Formula  Symmetry  Case  Theory  l = 1 component of the spin population in the atom's PAW sphere [electrons]
monoclinic hafnium dioxide  P2$_{1}$/c, #14  silicon-zirconium pair (Si$_{Hf}$–Zr$_{Hf}$), charge -1, spin 1/2, about C1 symmetry, nucleus: O with 3 Hf at 2.07 to 2.13 Å, 2.75 Å from the atom with the most spin  HSE06 hybrid DFT  0.022